Computed values

## half-Heusler SnInLi(110)
r2SCAN+rVV10 results
vacuum work function: 3.82 eV

## MgNiO4B (space group P2_1/c)
r2SCAN+U results
largest atom-resolved magnetic moment: 1.07 μB
magnetization: 0.00 T
min(E_non-FM) − EFM: -5 meV per magnetic atom

## Hf2NbFe (space group Imm2)
r²SCAN results
largest atom-resolved magnetic moment: 2.39 μB
magnetization: 0.00 T
magnitude of the spin polarization at the Fermi level: 0.00 %
min(E_non-FM) − EFM: -16 meV per magnetic atom

## Sr2AlGeRu2O10 (space group P2/c), element: Ru
PBEsol+U+V results
mean Hubbard parameter U from linear-response calculations: 5.59 eV
average metal–ligand intersite Hubbard V from linear response: 1.36 eV
d-state share of the valence band edge calculated with PBEsol+U+V: 32 %

## Pd3B2 (space group Pbcn)
r²SCAN results
magnetic moment per atom: 0.00 μB per atom

## Mn2IrAl (space group Pmn21)
r²SCAN results
largest atom-resolved magnetic moment: 3.66 μB
magnetization: 0.06 T
magnitude of the spin polarization at the Fermi level: 24 %
min(E_non-FM) − EFM: -117 meV per magnetic atom

## ZrFe2O5 (space group C2/c)
HSE06 results
calculated Eg^dir: 3.78 eV

## Fe2Zn5Cd2S10 (space group Pma2)
r2SCAN+rVV10 results
modulus of rigidity: 24 GPa
E-modulus: 63 GPa

## Pd2HfO6 (space group Pc)
r²SCAN results
V/N: 10.8 A^3/atom

## δ-titanium(II) hydride (space group Fm-3m)
r²SCAN results
remark: the magnetic order is undecided
magnetic moment per atom: 0.07 μB per atom

## C14H6N6Se (space group P-1)
r2SCAN+D4 results
formation energy: 0.16 eV per atom

## TiInCdF6 (space group P1)
r2SCAN+U results
remark: the magnetic order is undecided
magnetic moment per atom: 0.11 μB per atom

## Al4Be13Mn2 (space group P-6m2)
a learned potential, on a structure that the potential relaxed and DFT didn't results
volume of the MLFF-optimized structure without DFT optimization: 9.58 A^3/atom
MLFF formation energy E_form of the MLFF-optimised structure without DFT re-optimisation: -0.091 eV per atom
energy relative to competing phases from a machine-learning potential, on a geometry optimized with the potential but not with DFT: 9 meV/atom

## BiSc2Te(011) (space group Pbcm)
r²SCAN results
vacuum work function: 3.55 eV

## YOsO4 (space group P21/c)
r²SCAN results
magnetic moment per atom: 0.00 μB per atom

## AgBe2InTe4 (space group I-4)
r2SCAN+rVV10 results
magnetic moment per atom: 0.00 μB per atom

## HfOSe(211) (space group P2_13)
r2SCAN+rVV10 results
surface energy σ: 1.18 J m⁻²

## RuMnNdSrO6 (space group P2_1)
r2SCAN+U results
density ρ: 6.64 g/cm³
energy above the convex hull of competing phases: 15 meV/atom
total density of states (TDOS) at EF: 0.02 per eV per atom

## InScSr3Sb4 (space group C2)
r²SCAN results
density ρ: 4.76 g/cm³
energy above the convex hull of competing phases: 55 meV/atom
E_coh: 3.47 eV per atom

## AlAu6P3 (space group P-1)
r2SCAN+rVV10 results
density ρ: 11.81 g/cm³
energy above the convex hull of competing phases: 163 meV/atom
E_coh: 3.76 eV per atom
total density of states (TDOS) at EF: 0.24 per eV per atom

## TaCO4 (space group P1)
r2SCAN+rVV10 results
density ρ: 4.98 g/cm³
energy above the convex hull of competing phases: 86 meV/atom
E_coh: 6.83 eV per atom
total density of states (TDOS) at EF: 0.01 per eV per atom

## AlZnAu4Sc2 (space group P4/mmm)
r²SCAN results
formation energy: -0.69 eV per atom

## MgScCBr (space group P6_3mc)
r²SCAN results
V/N: 18.0 A^3/atom

## Y2SbO5 (space group C2)
r2SCAN+rVV10 results
V/N: 13.6 A^3/atom